Computed values

crystal, symmetry, method, result
LaAuSn, F-43m, r²SCAN, mean phonon frequency 99 cm-1; Debye temperature of the mean phonon frequency 190 K; widest phonon gap 13 cm-1; zero point energy 18.4 meV/atom; isochoric specific heat at 298 K 0.161 J/(g K)
Ga4CO4, Cmc21, r²SCAN, mean phonon frequency (Ga) 240 cm-1; mean phonon frequency (C) 683 cm-1; mean phonon frequency (O) 472 cm-1
SmRhSn, P-62m, r²SCAN, mean phonon frequency (Sm) 100 cm-1; mean phonon frequency (Rh) 113 cm-1; mean phonon frequency (Sn) 125 cm-1
CsC2N5, C2/c, r²SCAN, mean phonon frequency (Cs) 56 cm-1; mean phonon frequency (C) 854 cm-1; mean phonon frequency (N) 646 cm-1
Ca5Ga6O14, Cmc21, r²SCAN, mean phonon frequency (Ca) 214 cm-1; mean phonon frequency (Ga) 253 cm-1; mean phonon frequency (O) 439 cm-1
Ba2La2Se5, Cmce, r²SCAN+rVV10, mean phonon frequency (Ba) 89 cm-1; mean phonon frequency (La) 103 cm-1; mean phonon frequency (Se) 123 cm-1
Zr2Ga3, Fdd2, r²SCAN, mean phonon frequency (Zr) 163 cm-1; mean phonon frequency (Ga) 161 cm-1
AgPtRhO4, Imma, r²SCAN, mean phonon frequency (Ag) 94 cm-1; mean phonon frequency (Pt) 197 cm-1; mean phonon frequency (Rh) 258 cm-1; mean phonon frequency (O) 501 cm-1
K3Ag3As2, R-3m, r²SCAN+rVV10, mean phonon frequency (K) 105 cm-1; mean phonon frequency (Ag) 98 cm-1; mean phonon frequency (As) 141 cm-1
Ni2GaO4, Fd-3m, r²SCAN+U, mean phonon frequency (Ni) 264 cm-1; mean phonon frequency (Ga) 232 cm-1; mean phonon frequency (O) 415 cm-1
CsCd(NO2)3, R3, r²SCAN, mean phonon frequency (Cs) 66 cm-1; mean phonon frequency (Cd) 105 cm-1; mean phonon frequency (N) 710 cm-1; mean phonon frequency (O) 424 cm-1
BaNi3FeO8, C2/m, r²SCAN+U, mean phonon frequency (Ba) 85 cm-1; mean phonon frequency (Ni) 345 cm-1; mean phonon frequency (Fe) 248 cm-1; mean phonon frequency (O) 474 cm-1
SrV2O6, C2/c, r²SCAN, mean phonon frequency (Sr) 130 cm-1; mean phonon frequency (V) 405 cm-1; mean phonon frequency (O) 421 cm-1
Ba4PdP2, I-42d, r²SCAN+rVV10, mean phonon frequency (Ba) 77 cm-1; mean phonon frequency (Pd) 62 cm-1; mean phonon frequency (P) 178 cm-1
Zn2SeS, P3m1, r²SCAN, mean phonon frequency (Zn) 148 cm-1; mean phonon frequency (Se) 167 cm-1; mean phonon frequency (S) 264 cm-1
MgCo2V2O8, C2/m, r²SCAN+U, mean phonon frequency (Mg) 306 cm-1; mean phonon frequency (Co) 200 cm-1; mean phonon frequency (V) 409 cm-1; mean phonon frequency (O) 449 cm-1
Ta3S2, Aem2, r²SCAN, mean phonon frequency (Ta) 148 cm-1; mean phonon frequency (S) 314 cm-1
Cd3BeTe4, I-42m, r²SCAN+rVV10, mean phonon frequency (Cd) 96 cm-1; mean phonon frequency (Be) 402 cm-1; mean phonon frequency (Te) 110 cm-1
BiFeO4, I41md, r²SCAN+U, mean phonon frequency 338 cm-1; Debye temperature of the mean phonon frequency 649 K; widest phonon gap 37 cm-1; zero point energy 62.9 meV/atom; isochoric specific heat at 298 K 0.356 J/(g K)
pyrite-type MnTe2, Pa-3, r²SCAN+rVV10, mean phonon frequency 112 cm-1; Debye temperature of the mean phonon frequency 215 K; widest phonon gap 29 cm-1; zero point energy 20.8 meV/atom; isochoric specific heat at 298 K 0.235 J/(g K)
Cs2ThCl6, P-3m1, r²SCAN+rVV10, mean phonon frequency (Cs) 50 cm-1; mean phonon frequency (Th) 102 cm-1; mean phonon frequency (Cl) 142 cm-1
Na2FeF5, C2/c, r²SCAN+U, mean phonon frequency (Na) 200 cm-1; mean phonon frequency (Fe) 277 cm-1; mean phonon frequency (F) 278 cm-1
3C-SiC, F-43m, r²SCAN, mean phonon frequency (Si) 470 cm-1; mean phonon frequency (C) 735 cm-1
LiOH·H2O, C2/m, r²SCAN+rVV10, mean phonon frequency (Li) 442 cm-1; mean phonon frequency (O) 378 cm-1; mean phonon frequency (H) 1657 cm-1